At the B3LYP-D4/C-PCM with 12 explicit outer waters level, the [Fe(H2NSO3)(H2O)5]²⁺ complex in water (octahedral, sextet, ligand bound by 1 sulfuryl O; ligand, in any protonation state: sulfamate) shows a mean bond length from Fe to the ligand's sulfuryl O of 2.020 Å, a mean Fe–O(water) bond distance of 2.045 angstrom, a total number of HBs donated to the outer solvating waters of 10 and a number of hydrogen bonds donated to the solute by outer-shell water molecules of 3.